- P42/mnm TiO2(101) on Fm-3m Ir(111): r2SCAN+rVV10 (remark: it rests on a soft mode; an idealized interface; this method failed its lab check) inverse interfacial capacitance density in the static limit -0.2 m²/F, extra SiO₂-equivalent thickness with electronic and lattice screening -0.1 Å
- Pt3Sn(111) deposited on α-cristobalite-structured SiO2(101): r2SCAN+rVV10 separation between the metal and substrate slabs 2.69 Å
- Ir2Si(010) (Pnma) on top of TaAs2(100) (C2/m): r2SCAN+rVV10 interfacial work of separation 3.28 J/m², shortest nearest-neighbour distance across the interface 2.35 Å, junction contact potential 0.21 eV
- CuAl(001) (C2/m)/Sr2ZnN2(001) (I4/mmm) stack: r2SCAN+rVV10 with HSE06 band edges (remark: this method failed a lab check: a barrier's change between two metals on one substrate) E_c − E_F at the interface 0.80 eV, E_F − E_v at the interface 0.82 eV
- Y2O3(110) (Ia-3)/Si(110) (Fd-3m): r2SCAN+rVV10 with HSE06 band edges valence band offset (Y2O3 relative to Si) -3.89 eV, conduction band offset (Y2O3 relative to Si) 0.68 eV [lab value: the interface of Si with Y2O3: valence band offset = 1.6 eV (Si's edge is the higher, film, XPS), conduction band offset = 3.3 eV (Y2O3's edge is the higher, film, XPS)]
- ZrSiS(001) (P4/nmm) on top of CaNb2O6(010) (Pbcn): r2SCAN+rVV10 shortest nearest-neighbour distance across the interface 2.22 Å, interfacial dipole 0.64 eV
- crystalline IrNb on amorphous ZrO2 with 2 O/nm² between them: r2SCAN with HSE06 band edges (remark: a learned potential made the glass; doubtful) E_F − E_v at the interface 3.688 eV
- InGaP2(100) (P-4m2) [zincblende (110)]/AlInP2(112) (P-4m2) [zincblende (110)], lattice match 4: r2SCAN+rVV10 with dielectric-dependent hybrid r2SCAN band edges (remark: not checked against measurements) valence band offset (InGaP2 relative to AlInP2) 0.33 eV, conduction band offset (InGaP2 relative to AlInP2) -0.15 eV